Within r2SCAN meta-GGA, the (11-20) surface of Ta3TiC2Sn2 [P3m1] (8.0 Å film) is found to have a surface energy of 2.04 J m-2.